Simulation summary

## Si0.5Ge0.5(100)-(2×1), with one H on each dimer atom, etch step F2(g) → F (on a further Ge and a further Si) + F (on the site's own Si), with the surface's Ge-Si parted (the first reaction of F2 near the Si-Ge dimer bond of (*GeH)(*Si)2SiH), at a site with one Si that starts bonded to H at 1.49, Si at 2.35, Si at 2.36 and Ge at 2.46 Å, 1.22 nm² cell
rev-vdW-DF2//r2SCAN+rVV10 results
remark: not checked against measurements; one random arrangement of the alloy
ΔE_rxn from isolated reactants to product: -5.74 eV